DFT results

| formula | space group | system | functional | remark | result |
|---|---|---|---|---|---|
| wurtzite AlN with La on 8.33% of the cation sites, with the dopants confined to every second basal plane | - | stress-free, Al44La4N48 cell, single domain | r²SCAN | not checked against measurements | piezoelectric tensor component e33 1.22 C/m²; piezoelectric tensor component e31 -0.52 C/m²; piezoelectric tensor component e15 -0.47 C/m²; effective piezoelectric stress coefficient e31,f of a clamped film -0.86 C/m² |
| non-polar Pbcn phase of HfO2 with 6.25% of the cations replaced by Si | - | fully relaxed Hf30Si2O64 supercell, one special quasi-random structure | HSE06 on r²SCAN+rVV10 geometries | not checked against measurements | total energy relative to the ferroelectric orthorhombic phase (Pca21) -24.6 meV per formula unit |
| gaseous CH3C(CH2)NC(CH3)NC(CH3)CH3 | - | - | PBE0-D3(BJ) | - | shortest C–H bond 1.080 angstrom; longest C-H bond length 1.09 angstrom; shortest C-C distance 1.330 angstrom; length of the longest C-C bond 1.50 angstrom; shortest C–N bond 1.270 angstrom; longest C-N bond length 1.40 angstrom |
| amorphous-phase InGaZnO4 | - | Ga atom (bonded to 5 O; 3.78 Å from the defect) at an O vacancy holding two H (charge 0; as two H on metals; the missing O was bonded to 2 Ga and 1 Zn; nearest metals Ga at 1.9 Å, Zn at 2.1 Å, Ga at 2.5 Å, Ga at 3.1 Å and Zn at 3.4 Å) | LAK on r²SCAN geometries | such values missed their lab check; a learned potential made the glass | ⁷¹Ga quadrupole coupling constant (C_Q) 8.5 MHz |
| amorphous Al2O3 with 7.2 OH per nm² | - | reaction O-H* + Ru(cymene)(chd) → O-Ru(cymene)(chd·H)* (Ru(cymene)(chd) = (1,3-cyclohexadiene)(p-cymene)ruthenium), 1.11 nm² cell | r²SCAN+rVV10 | one patch of a glass that a learned potential made; the slab has a lower form | length of the new H-C bond in the product 1.09 angstrom; length of the new Ru-O bond in the product 2.26 angstrom |
| Ir | Fm-3m | V on Ir's site | LAK + defect scattering theory | spin-orbit coupling would change it | residual resistivity increase per at.% of defects, dilute limit 2.44 μΩ cm per at.% |
| HBr-adsorbed α-quartz SiO2(0001) (4.9 molecules/nm², initially bare with Si–O–Si termination) | - | simulation cell with a 1.44 nm² cross-section parallel to the surface | r²SCAN+rVV10 | a rebuilt layer, which a real surface needn't reach; from a provisional projection | mean ICOHP of the intact Si–O back bonds before modification, for surface Si bonded to 1 Br of the added atoms -9.12 eV; mean ICOHP of remaining silicon–oxygen back bonds after the modification at surface Si attached to 1 added Br -8.97 eV |
| Sc–ligand bond breaking in Sc(CH3CH(CH2)CH3)I2* to produce ScI2* + CH3CH(CH2)CH3* on the Al/Sc-terminated Al3Sc(111) slab | - | - | harmonic transition-state theory on optB88-vdW//rev-vdW-DF2 | the same calculation in rev-vdW-DF2 missed its lab check on barriers; the saddle is mainly another motion than the bond's breaking | base-10 logarithm of the forward reaction rate constant in s⁻¹ at 200 °C 5.3; base-10 logarithm of the forward reaction rate constant in s⁻¹ at 300 °C 6.6; base-10 logarithm of the forward reaction rate constant in s⁻¹ at 400 °C 7.4; log10 of the reverse rate constant in s⁻¹ at 300 °C, per site at unit coverages 9.5 |